Tl2MnCl5Br in I4mm | MACE-MPA-0 (machine-learned potential) | heat of formation -1.1 eV per atom